According to r2SCAN meta-GGA, LuFe4B (P6/mmm, no. 191) has an imaginary part of the interband dielectric function at 0.5 eV of 62, an imaginary part of the interband dielectric function at 0.75 eV of 42, an imaginary part of the interband dielectric function at 1 eV of 41, an imaginary part of the interband dielectric function at 1.25 eV of 36, an imaginary part of the interband dielectric function at 1.5 eV of 28 and an imaginary part of the interband dielectric function at 2 eV of 23.
At the r2SCAN meta-GGA level, benitoite-type KCaP3O9 shows a DOS effective mass m_d* of the conduction band of 0.55 m0, an effective density of states at the conduction band edge at room temperature of 1e+19 per cm³, an energy of the next conduction band above the lowest one of 1.03 eV, a hole effective mass of 4.4 m0, a valence band DOS mass of 8.6 m0 and a hole effective density of states (Nv) at room temperature of 6.3e+20 per cm³.
At the r2SCAN meta-GGA level, BaPt2InGa (P4/nmm, no. 129) shows a cell volume per atom of 22.5 A^3/atom.
At the r2SCAN shifted to the HSE06 gap level, Ba2ReF8 (C2/m, no. 12) shows a long-wavelength limit of the optical refractive index n_∞ of 1.51, an electronic part of the relative permittivity (ε_el) of 2.28, a refractive index at 589 nm of 1.52, a Δn (long-wavelength limit) of 0.035, an optical birefringence at 589 nm of 0.037 and an Abbe number of 74.
At the r2SCAN meta-GGA level, La2PdAl3 (P63/mmc, no. 194) shows a Re(ε) at 633 nm of -2.4 and an Im(ε) at 633 nm of 26.
At the r2SCAN+U level, Hg2MnF8 (C2/m, no. 12) shows a Weiss constant θ of 4.0 K.
According to r2SCAN+U, Ba2SrY2Cu2PtO10 (C2/m, no. 12) has a Néel temperature T_N of 4.9 K, a mean-field ordering temperature of 10 K, a Weiss constant θ of -11 K, a spin-wave bandwidth of 5.9 meV and a maximum magnon propagation speed of 3.4 km/s.
At the r2SCAN meta-GGA level, AuAlO2 (R-3m) shows a r2SCAN E_g w/o SOC of 0.94 eV.
According to r2SCAN meta-GGA, Sr2Ag3GaGe4 (P-4m2) has a principal EFG component V_zz at the Sr site of 2.49 ×10²¹ V/m², an asymmetry parameter of the electric field gradient at Sr of 0.60, a magnitude of the Sr quadrupole coupling constant of 18.4 MHz, a highest Sr NQR frequency of 2.97 MHz, a principal EFG component V_zz at the Ga site of -3.65 ×10²¹ V/m² and an asymmetry parameter of the electric field gradient at Ga of 0.00.
According to r2SCAN meta-GGA, VMn4Zn10 (C2/m, no. 12) has a magnetic moment per atom of 0.00 μ_B/atom.
According to r2SCAN meta-GGA, Sc2MgO (R3m, no. 160) has an imaginary part of the interband dielectric function at 0.5 eV of 81, an imaginary part of the interband dielectric function at 0.75 eV of 36, an imaginary part of the interband dielectric function at 1 eV of 30, an imaginary part of the interband dielectric function at 1.25 eV of 22, an imaginary part of the interband dielectric function at 1.5 eV of 17 and an imaginary part of the interband dielectric function at 2 eV of 12.
At the r2SCAN meta-GGA level, SrPtAu (Imma, no. 74) shows a cell volume per atom of 21.1 A^3/atom.